{"compound": "Sc₄AgAuHgAl", "space_group": "No. 12", "method": "r2SCAN+D3(BJ)", "remark": "doubtful: it includes the strain energy of another functional's geometry", "mixing energy relative to Sc₄Ag₂HgAl and Sc₄Au₂HgAl in the R3̄m structure [meV per atom]": -3.187}